Computed values

We ran PET-OMat-S (machine-learned potential) on Li4Sr3PbN4 (I-42m) and found that its formation enthalpy is -0.4 eV/atom.

When Sr4SeS3 (Pm-3m) is calculated with PBE, the hole effective mass (harmonic mean over directions) is 0.496 m₀, the Voigt–Reuss–Hill shear modulus is 30.96 GPa, the VRH Young's modulus is 76.05 GPa, the max. Γ phonon freq. (computed cell) is 193.4 cm-1, the ΔH_mix relative to SrS (Fm-3m) and SrSe (Fm-3m) is 11.13 meV per atom and the polycrystalline Poisson's ratio ν (Hill average) is 0.228.

When the (1 0 0) facet of potassium copper manganese sulfide KCuMnS2 (I-4m2) (t_film = 7.8 Å) is calculated with PBEsol, the surface energy is 0.5 J m⁻².

We ran PBE on the aluminum tantalum niobium oxide Al2TaNbO8 (Immm) and found that its ΔH_mix relative to AlNbO4 (Cmmm) and AlTaO4 (Cmmm) is 0.213 meV per atom and its hole effective mass (harmonic mean over directions) is 1.674 m₀.

When a nanosheet of NbWS3Se (C2/m) (1 layer thick) is calculated with vdW-DF-C09, the mean density of states in a window of roughly ±0.2 eV centred on E_F is 0.569 states/eV per atom.

When ZnCd5S2Se4 (R3) is calculated with PBEsol, the electron effective mass is 0.08 m₀.

We ran PBE+D3(BJ) on the hafnium tin selenide HfSnSe4 (P-3m1) and found that its lattice constant a is 3.773 angstrom and its lattice constant c is 12.18 angstrom.

When a Zr atom occupying a Lu lattice site (Zr_{Lu}) in B2 LuAu (Pm-3m) (6.25% Zr doping) is calculated with PW91, the mean density of states in a window of roughly ±0.4 eV centred on E_F is 0.591 states/eV per atom.